linear response in r2SCAN run on WNiB₂ (Pnma) finished: electron-phonon coupling constant λ = 0.27
linear response in r2SCAN run on MgZr₈ (I4/mmm) finished: electron-phonon coupling constant λ = 0.84
linear response in r2SCAN run on La₂NiN (Cmcm) finished: electron-phonon coupling constant λ = 0.55
linear response in r2SCAN run on Pt₅Ge (C2/m) finished: electron-phonon coupling constant λ = 0.33
linear response in PBEsol run on Sc4TiN5 (I4/m) finished: electron-phonon coupling constant λ = 0.30
linear response in r2SCAN run on AlB2 (P6/mmm) finished: electron-phonon coupling constant λ = 0.475
linear response in r2SCAN run on Tb₂Mg₃Ni₂ (Cmmm) finished: electron-phonon coupling constant λ = 0.41
linear response in r2SCAN run on LaPdZnSi₂ (I-4m2) finished: electron-phonon coupling constant λ = 0.27